First-principles data

TiAuAl (P63/mmc, #194) (under biaxial strain of +1.5% in the (10-10) plane) was studied in r²SCAN+SOC, where its cell volume per atom equals 16.4 Å3/atom.